Calculations on interstitial Na in 4H-SiC (P63mc) (4H polytype, charge +1) with HSE06 (remark: from a small supercell, whose images affect the defect strongly) yield a distance from Na to C (the 3 nearest C) of 2.07 Å, a stretching force constant between Na and C (the 3 nearest C) of 8.4 eV/Å², a distance from Na to Si (the 3 nearest Si) of 2.17 Å, a stretching force constant between Na and Si (the 3 nearest Si) of 10.5 eV/Å², a distance from Na to C (the 4th to 6th nearest C) of 2.36 Å and a stretching force constant between Na and C (the 4th to 6th nearest C) of 2.0 eV/Å².